Formula	Symmetry	Functional	Modulus of elasticity in shear [GPa]	E-modulus [GPa]
monoclinic Ta2Cd4O9	Cc	r2SCAN meta-GGA	55	148
orthorhombic Pd2Se	Pnma	r2SCAN meta-GGA	16	46